First-principles data

Compound & Space group & Case & Theory & Result & experiment \\
\hline
SrTi2HfO6 & P4/mmm & - & MACE-MPA-0 (machine-learned potential) & cell volume per atom 12 Å³/atom & - \\
hexagonal SiC & P6$_3$/mmc & - & PBE+D3 & formation energy 0.5 eV/atom & SiC (phase not stated): formation enthalpy -66.2 kJ/mol (298 K) \\
monoclinic Ga$_3$AlP$_3$As & Cm & under uniaxial strain of -1.5% in the [010] direction & GFN1-xTB (tight binding) & E$_{strain}$ 1.569 meV/atom; uniaxial normal stress (compression negative) -1.526 GPa & - \\
monoclinic AlB$_4$P$_5$ & Cm & - & GGA-PBEsol & ⟨d⟩ from the Al site to its 4 NNs 2.285 Å & - \\